Computed values

SrNi2As2 [I4/mmm, #139], +3% biaxial strain in the (001) plane
functional: r2SCAN
lowest optical phonon at the zone centre (negative if imaginary): -31.86 cm⁻¹

GeSi3 [P-4m2, #115], -3% biaxial strain in the (100) plane
functional: PBE
lowest optical phonon at the zone centre (negative if imaginary): 108.2 cm⁻¹

HfZrMo4N6 [P312, #149]
functional: PBEsol
lowest optical phonon at the zone centre (negative if imaginary): 153.7 cm⁻¹

Hf3Ge2 [P63/mmc]
functional: PET-OMAD-S (machine-learned potential)
lowest optical phonon at the zone centre (negative if imaginary): -33.11 cm⁻¹

Mg3PAs [Pmm2, #25]
functional: PBEsol
lowest optical phonon at the zone centre (negative if imaginary): 105.3 cm⁻¹

Li2O [Pn-3m]
functional: PBE
remark: doubtful
lowest optical phonon at the zone centre (negative if imaginary): -41.52 cm⁻¹

LiCrAsBr [P3m1, #156]
functional: MACE-MPA-0 (machine-learned potential)
lowest optical phonon at the zone centre (negative if imaginary): 75.95 cm⁻¹

Ti2NbN3 [P-3m1, #164]
functional: SevenNet-l3i5 (machine-learned potential)
lowest optical phonon at the zone centre (negative if imaginary): 128.7 cm⁻¹

omega-Ta [P6/mmm, #191]
functional: PBEsol
lowest optical phonon at the zone centre (negative if imaginary): -114.2 cm⁻¹

CdZnTe2 [P3m1, #156]
functional: PBEsol
lowest optical phonon at the zone centre (negative if imaginary): 31.76 cm⁻¹

Pb3Si3N8 [Pm, #6]
functional: PET-MAD-S 1.6 (machine-learned potential)
lowest optical phonon at the zone centre (negative if imaginary): -67.50 cm⁻¹

LuScCl6 [R3]
functional: PET-OMat-S+D3(BJ) (machine-learned potential)
lowest optical phonon at the zone centre (negative if imaginary): 64.88 cm⁻¹

PtPdNi2 [R3m, #160]
functional: EAM (force field)
lowest optical phonon at the zone centre (negative if imaginary): 65.35 cm⁻¹

InGa3As2Sb2 [P3m1, #156], +2.4% biaxial strain in the (0001) plane
functional: PET-MAD-S 1.6 (machine-learned potential)
lowest optical phonon at the zone centre (negative if imaginary): 35.01 cm⁻¹

In2GaAlSb4 [R3m, #160]
functional: SevenNet-l3i5 (machine-learned potential)
lowest optical phonon at the zone centre (negative if imaginary): 25.70 cm⁻¹

NbTe2, two-dimensional (2D) nanosheet
functional: PET-OMAD-S (machine-learned potential)
lowest optical phonon at the zone centre (negative if imaginary): 95.26 cm⁻¹

CdZnS2 [R3m, #160], on the lattice of CdZnSe2
functional: PET-MAD-S 1.6 (machine-learned potential)
lowest optical phonon at the zone centre (negative if imaginary): 61.16 cm⁻¹

LaPd2Al3 [P6/mmm]
functional: PBEsol
lowest optical phonon at the zone centre (negative if imaginary): 112.9 cm⁻¹

Ga2AlAs2Sb [Imm2, #44]
functional: r2SCAN
lowest optical phonon at the zone centre (negative if imaginary): 66.88 cm⁻¹

Mg3PSb [Pmm2]
functional: PET-OMAD-S (machine-learned potential)
lowest optical phonon at the zone centre (negative if imaginary): 70.48 cm⁻¹

Ti3VSi2Ge2 [Pmmm, #47]
functional: PBE
lowest optical phonon at the zone centre (negative if imaginary): 46.88 cm⁻¹

Co3Fe [C2/m, #12]
functional: MACE-MPA-0 (machine-learned potential)
lowest optical phonon at the zone centre (negative if imaginary): 98.78 cm⁻¹

SnGe3 [P63mc]
functional: PBEsol
lowest optical phonon at the zone centre (negative if imaginary): 37.67 cm⁻¹

rhombohedral GeSe [R3m], -1% biaxial strain in the (0001) plane
functional: PET-MAD-S 1.6 (machine-learned potential)
remark: doubtful: it relaxed to a cell whose proportions differ from the given one's by over 8%
lowest optical phonon at the zone centre (negative if imaginary): 140.7 cm⁻¹

SrBi2O6 [P-31m, #162], -1.5% uniaxial strain along [0001]
functional: MACE-MPA-0 (machine-learned potential)
lowest optical phonon at the zone centre (negative if imaginary): 78.81 cm⁻¹

NiSnN2 [P3m1, #156]
functional: PET-OMat-S (machine-learned potential)
lowest optical phonon at the zone centre (negative if imaginary): 73.80 cm⁻¹

RbYOTe [Pmm2], -2.25% biaxial strain in the (001) plane
functional: PBEsol
lowest optical phonon at the zone centre (negative if imaginary): 40.45 cm⁻¹

BaSrIn4Bi4 [P-3m1, #164]
functional: PET-OMat-S (machine-learned potential)
lowest optical phonon at the zone centre (negative if imaginary): 18.27 cm⁻¹

Li2TaNbO6 [R-3, #148]
functional: PW91
lowest optical phonon at the zone centre (negative if imaginary): -98.51 cm⁻¹

YAlPAs [Pmm2]
functional: PET-OMat-S (machine-learned potential)
lowest optical phonon at the zone centre (negative if imaginary): 74.31 cm⁻¹

Pb2GeSiO8 [Cmm2, #35], on the lattice of Sn2GeSiO8
functional: PBEsol
lowest optical phonon at the zone centre (negative if imaginary): -78.41 cm⁻¹

GaAlAsSb [R3m, #160], -1% uniaxial strain along [0001]
functional: PET-OMat-S (machine-learned potential)
lowest optical phonon at the zone centre (negative if imaginary): 55.22 cm⁻¹